monoclinic La$_{3}$GaAl$_{3}$ (space group C2/m) | r²SCAN | DOS at E$_{F}$: 0.51 per eV per atom
monoclinic HfTi$_{2}$Ni$_{3}$PdAs$_{4}$ (space group Pm) | r²SCAN | average atomic basin volume of hafnium from Bader analysis: 13.5 Å3 | average atomic basin volume of titanium from Bader analysis: 10.3 Å3 | average atomic basin volume of nickel from Bader analysis: 12.7 Å3 | average atomic basin volume of palladium from Bader analysis: 17.6 Å3 | average atomic basin volume of arsenic from Bader analysis: 20.2 Å3
Tl-1212 Cu$_2$PrBa$_2$TlO$_7$ | r2SCAN+U | Pr 5d orbital occupancy per atom: 1.3 | occupied Pr 5d band center relative to the valence band maximum: -3.06 eV | Cu 3d orbital occupancy per atom: 9.2 | occupied Cu 3d band center relative to the valence band maximum: -3.84 eV | O 2p orbital occupancy per atom: 5.1 | occupied O 2p band center relative to the valence band maximum: -2.01 eV
triclinic C$_{15}$H$_{6}$BrF$_{4}$N (space group P$\bar{1}$) | r2SCAN+rVV10 shifted to the HSE06 gap | long-wavelength limit of the optical refractive index n$_{∞}$: 1.98 | clamped-ion dielectric permittivity ε(∞): 3.91 | n at 589 nm: 2.19 | long-wavelength refractive-index anisotropy: 0.958 | optical anisotropy Δn (589 nm): 1.373 | energy at which direct absorption first reaches 1 per micrometre: 2.87 eV
tetragonal Mg$_{2}$AgBi (space group P4/mmm) | r²SCAN | interband imaginary permittivity ε″ at 3 eV: 14 | interband imaginary permittivity ε″ at 5 eV: 4.1
monoclinic Np$_{2}$O$_{4}$F (space group C2/m) | r2SCAN+U | F 2p orbital occupancy per atom: 5.4 | barycentre of the filled part of the F 2p band referenced to the Fermi energy: -4.39 eV
monoclinic CdInICl$_{2}$ (space group P2$_{1}$/m) | r2SCAN+rVV10 | average electron effective mass: 0.86 mₑ
rhombohedral C$_{18}$H$_{48}$Ge$_{4}$Si (space group R3) | r2SCAN+rVV10 | cell volume per atom: 9.0 Å³/atom
BiTiS2 (space group P3m1) | r2SCAN+rVV10 | average Bi Bader charge: 0.44 e | average Ti Bader charge: 1.75 e | average S Bader charge: -1.09 e
Mn2CrGe (space group Fm-3m) | r²SCAN | formation enthalpy: -0.07 eV/atom
trigonal Ba$_{3}$Pd$_{4}$Bi$_{2}$Sb$_{2}$ (space group P$\bar{3}$m1) | r2SCAN+rVV10 | reflectivity (450 nm): 38 % | reflectivity (550 nm): 42 % | reflectivity (633 nm): 46 % | reflectivity (650 nm): 45 %
dehydroxylated pyrophyllite (Al$_{2}$Si$_{4}$O$_{11}$) | r2SCAN+rVV10 shifted to the HSE06 gap | long-wavelength limit of the optical refractive index n$_{∞}$: 1.52 | clamped-ion dielectric permittivity ε(∞): 2.32 | n at 589 nm: 1.53 | long-wavelength refractive-index anisotropy: 0.011 | optical anisotropy Δn (589 nm): 0.011 | ν$_{d}$: 85
tetragonal YThPd$_{6}$ (space group P4/mmm) | r²SCAN | DOS at E$_{F}$: 0.15 per eV per atom
orthorhombic La$_{3}$NiPt$_{2}$ (space group Pnma) | r²SCAN | formation enthalpy: -0.92 eV/atom
BaP2O6 (space group P21/c) | r²SCAN | ratio of bulk modulus to shear modulus: 2.29 | compressional wave velocity: 4.91 km/s | transverse wave speed c$_{T}$: 2.58 km/s | mean acoustic wave velocity: 2.88 km/s | Debye temperature T$_{D}$: 356 K | glass limit of κ$_{lat}$: 0.96 W/m·K
trigonal Ba$_{2}$PdGe$_{6}$ (space group P$\bar{3}$m1) | r²SCAN | average interband dielectric loss factor ε″ over the 800–2500 nm band: 23
tetragonal Fe$_{2}$AlGe (space group P4/mmm) | r²SCAN | DOS at E$_{F}$: 0.65 per eV per atom
trigonal NaMgNiAtO$_{6}$ (space group P312) | r2SCAN+U | conduction-band density-of-states effective mass: 0.85 mₑ | effective conduction band density of states (300 K): 2e+19 per cm³ | separation between the lowest conduction band and the next one of the same spin: 0.47 eV | hole eff. mass: 9.2 mₑ | hole DOS effective mass: 10 mₑ | effective valence band density of states (300 K): 8.3e+20 per cm³
monoclinic HfTiS$_{6}$ (space group Pm) | r2SCAN+rVV10 | effective mass of electrons along the crystallographic b axis: 0.40 mₑ | effective electron mass at 3° to the a direction: 2.0 mₑ | m$_{e}$* at 3° from the ab-plane normal: 10 mₑ
rhombohedral KLaGa$_{2}$I$_{6}$ (space group R3) | r2SCAN+rVV10 | occupied Ga 4s band center relative to the valence band maximum: -3.83 eV | Ga 4p orbital occupancy per atom: 1.1 | I 5p orbital occupancy per atom: 5.3 | occupied I 5p band center relative to the valence band maximum: -2.46 eV
Ba2Ni4Ga3Si (space group P-4m2) | r²SCAN | (ρλ)_max (worst transport axis): 36.7 ×10⁻¹⁶ Ω m²
cubic Mg$_{2}$NiCu (space group Fm$\bar{3}$m) | r²SCAN | Ni 3d orbital occupancy per atom: 9.1 | barycentre of the filled part of the Ni 3d band referenced to the Fermi energy: -1.46 eV | Cu 3d orbital occupancy per atom: 9.9 | barycentre of the filled part of the Cu 3d band referenced to the Fermi energy: -3.25 eV
rhombohedral ScMo$_{2}$Fe$_{9}$ (space group R$\bar{3}$m) | r²SCAN | average Sc Bader charge: 1.61 e | average Mo Bader charge: 0.31 e | average Fe Bader charge: -0.25 e
Zr2Pt3 (space group Cmcm) | r²SCAN | Zr 4d orbital occupancy per atom: 2.9 | barycentre of the filled part of the Zr 4d band referenced to the Fermi energy: -3.09 eV | Pt 5d orbital occupancy per atom: 8.9 | barycentre of the filled part of the Pt 5d band referenced to the Fermi energy: -3.64 eV
orthorhombic YNbON$_{2}$ (space group Pmc2$_{1}$) | r²SCAN | formation enthalpy: -2.10 eV/atom
rhombohedral Mg$_{2}$PdCu$_{2}$ (space group R$\bar{3}$m) | r²SCAN | bulk elastic modulus: 93 GPa
orthorhombic Y$_{2}$PdCu$_{3}$ (space group Fmmm) | r²SCAN | unscreened Drude ħω_p: 4.75 eV | minimum unscreened plasma energy over polarizations: 4.04 eV | lowest-energy plasmon: 11.86 eV | plasmonic quality factor −ε$_{1}$/ε$_{2}$ at 633 nm: 0.98 | total solar absorptance of an opaque surface: 34 % | luminous transmittance of a 10 nm thick film: 42 %
SrRhN (space group P42/mmc) | r²SCAN | optical absorption per unit volume of a small spherical particle in water between 400 and 700 nm: 28 μm²/μm³ | optical absorption per unit volume of a small spherical particle in water between 700 and 1350 nm: 6.5 μm²/μm³
Sc2PtGa2 (space group P4/mbm) | r²SCAN | reflectivity (450 nm): 48 % | reflectivity (550 nm): 45 % | reflectivity (633 nm): 44 % | reflectivity (650 nm): 45 %
orthorhombic CdPd$_{2}$PtO$_{6}$ (space group Cmmm) | r²SCAN | O 2p orbital occupancy per atom: 4.9 | barycentre of the filled part of the O 2p band referenced to the Fermi energy: -4.58 eV
Ba3Mg2Au4In2 (space group P-3m1) | r²SCAN | In 5p orbital occupancy per atom: 2.6 | barycentre of the filled part of the In 5p band referenced to the Fermi energy: -1.97 eV
alpha-ZrNCl (space group Pmmn) | r2SCAN+rVV10 | convex hull distance ΔE$_{hull}$: 59 meV atom⁻¹ | cohesive energy of the solid: 6.16 eV/atom | volumetric mass density: 3.96 g cm⁻³